{"formula": "MnPtGeO6", "sg": "No. 163", "xc": "r2SCAN+U", "bulk modulus [GPa]": 184}
{"formula": "rhombohedral GeTe", "xc": "r2SCAN+rVV10", "bulk modulus [GPa]": 37, "experimental value": "bulk modulus = 49.9 GPa"}
{"formula": "Rb", "sg": "No. 229", "xc": "PBE+D3", "bulk modulus [GPa]": 3, "experimental value": "bulk modulus = 2.5 GPa (bcc)"}
{"formula": "LaAuSb2", "sg": "P4/nmm", "xc": "BEEF-vdW", "bulk modulus [GPa]": 60}
{"formula": "Rh2MnSi", "sg": "Fm-3m", "xc": "r2SCAN", "bulk modulus [GPa]": 228}
{"formula": "PtAuSbO6", "sg": "C2/c", "xc": "r2SCAN", "bulk modulus [GPa]": 122}
{"formula": "YMn3Ni2", "sg": "No. 38", "xc": "r2SCAN", "bulk modulus [GPa]": 97}